Calculated properties

CCSD(T)//ωB97X-D3(BJ) gives the gas-phase dissociative electron attachment e⁻ + Ti(OEt)2 → Ti(OEt) + OEt⁻ (remark: not checked against measurements; a ground state's spin is unsure) a thermochemical threshold at 0 K of 3.62 eV.
r2SCAN predicts that an interfacial As dangling bond backed by three Ga, with H added, in HfO2/GaAs(110) (GaAs side of interface 2, the lower (110) face of GaAs against HfO2, 1.1 Å in) (remark: one site in one model; shallow levels aren't counted; a lower structure may be missing) has a charge state with the lowest formation energy at every Fermi level in the GaAs gap of 0.00 e.
r2SCAN+rVV10 predicts that a gain peak (mostly the C-H stretch of CH2 bonded to C and N) in the infrared difference spectrum (after less before, reacting groups only, field normal to the surface, 20 cm-1 line width) of the step O-H* + Hf(NEt2)4 → O-Hf(NEt2)3* + HNEt2 on α-cristobalite SiO2(101) with 4.9 single silanols per nm² (1.6 nm² cell) (remark: not checked against measurements; the product may have lower forms) has a gain in integrated IR intensity per cell, taken as that of one line of matching height of 74 km/mol.
LAK on r2SCAN geometries predicts that an O atom (bonded to 2 Ga and 1 Zn; 3.20 Å from the defect) at interstitial H (charge -1; as a hydroxyl; nearest metals Ga at 2.3 Å, Ga at 2.6 Å, Zn at 2.6 Å, Ga at 2.7 Å and In at 2.9 Å) in amorphous In-Ga-Zn oxide (In:Ga:Zn = 3:2:1) (remark: such values missed their lab check; a learned potential made the glass; it may ionize in a larger cell; metals trap two of the electrons, and in HSE06 such forms are almost never as stable as charge +1) has an electric quadrupole coupling constant C_Q of the O-17 nucleus of 4.65 MHz.
RPBE//rev-vdW-DF2 predicts that Ta(CH3OH)(CH3O)(NH2)* → Ta(CH3O)(NH2)* + CH3OH* on the N-terminated ε-TaN(10-11) surface (remark: this method puts whole depositions too far uphill) has a reaction energy with each species adsorbed separately of -0.48 eV.
RPBE on rescaled r2SCAN geometries gives brittle cleavage along a (0001) sheet of Ge solutes occupying Ru lattice sites in ruthenium [P6_3/mmc] (germanium sheet concentration 3.95/nm², equivalent to 1 in every 4 primitive planar cells, neutral supercell, split at an interlayer distance of 2.13 Å) (remark: not checked against measurements; may be of another magnetic state) a relaxed W_sep (total for the two surfaces) of 3.96 J/m^2.
PBEsol ΔSCF on r2SCAN+rVV10 geometries predicts that a Ga atom (in C2H6Ga; bonded to 2 C, and to 2 O of the surface) of reacted GaMe3 (split into C2H6Ga (on O) and CH3 (on Al)) on bare a-Al2O3 surface (at a coverage of 0.90/nm²) (remark: its lab check passed, but had no case like this; one small patch, and a learned potential made the glass; its calibration, in a metal, may not carry over; other products may be lower) has a BE(Ga 2p3/2) relative to E_vac of the surface prior to adsorption (single-line experimental calibration) of 1122.74 eV.
RPBE gives an isolated Ir adatom on an (210)-oriented fcc Ir surface (bulk-truncated surface) (remark: the same calculation in r2SCAN missed its lab check; this ideal face wouldn't be stable in equilibrium) a migration energy Em for motion along [001] of 1.31 eV and an activation energy for migration across [001] of 1.61 eV.
PBEsol on HSE06 geometries predicts that a substitutional hafnium impurity at the aluminum site next to a substitutional oxygen impurity at the nitrogen site in wurtzite aluminum nitride (charge -1, spin 1/2, about Cs symmetry, nucleus: Al with 3 N at 1.94 to 1.96 Å, 2.7 Å from the atom with the most spin) has a ²⁷Al nuclear quadrupole coupling constant (NQCC) of -9.37 MHz and a Voronoi spin population of the atom of 0.118 electrons.
HSE06 gives a substitutional nitrogen impurity at the oxygen site next to a magnesium vacancy in magnesium oxide [Fm-3m] (charge +1, spin 1, about Cs symmetry, nucleus: Mg with 6 O at 2.03 to 2.26 Å, 2.81 Å from the atom with the most spin, mean of 2 alike) (remark: the isotropic part lacks core polarization) a ²⁵Mg A-tensor eigenvalue closest to zero of -0.82 MHz, a ²⁵Mg HFC principal component Aii (middle in magnitude) of -0.87 MHz and a magnesium-25 hyperfine interaction along the principal axis of strongest coupling of -1.68 MHz.
transition-state theory with Eckart tunneling on PBE0-D3(BJ)//ωB97X-D3(BJ) gives the ligand-exchange pathway from SnH3Cl + BH3 to SnH4 + BH2Cl in the gas phase (remark: not checked against measurements; overstated, as the saddle lies below the reactants) a log₁₀[k∞(100 °C)/(cm³ molec⁻¹ s⁻¹)] of -11.9, a log₁₀[k∞(200 °C)/(cm³ molec⁻¹ s⁻¹)] of -12.0, a log₁₀[k∞(300 °C)/(cm³ molec⁻¹ s⁻¹)] of -12.1 and a log₁₀[k∞(400 °C)/(cm³ molec⁻¹ s⁻¹)] of -12.2.
LAK on r2SCAN geometries gives an O atom (bonded to 1 Ga and 3 Zn; 3.11 Å from the defect) at an O vacancy holding one H (charge +1; as H on metal; the missing O was bonded to 1 Ga and 3 Zn; nearest metals Zn at 1.7 Å, Zn at 2.3 Å, Zn at 2.5 Å, Zn at 2.6 Å and Ga at 3.3 Å) in Ga-Zn-O in the amorphous phase (Ga:Zn at. ratio 1:2) (remark: such values missed their lab check; a learned potential made the glass; includes a lasting rearrangement of the glass) an electric quadrupole coupling constant C_Q of the O-17 nucleus of 2.99 MHz.